DFT results

We ran DFT-r2SCAN on Ru8Si [I4/mmm] and found that its electronic DOS in a window of about ±0.2 eV centered on the Fermi energy is 0.884 states/eV per atom.
When HfPd2Co [P4/mmm] is calculated with MS2, the electronic DOS in a window of about ±0.2 eV centered on the Fermi energy is 0.336 states/eV per atom, the average band velocity magnitude at EF is 3.492 10⁵ m/s, the spin polarisation of the electronic states near the Fermi level is -87.40 % and the maximum spin magnetic moment on a single atom is 1.203 μB.
When Sc3O [P6_322] (+1.5% isotropic strain within the (0001) plane) is calculated with DFT-HSE06, the electronic DOS in a window of about ±0.2 eV centered on the Fermi energy is 0.603 states/eV per atom.
We ran DFT (LDA) on Zr4Li [C2/m] and found that its electronic DOS in a window of about ±0.2 eV centered on the Fermi energy is 1.090 states/eV per atom.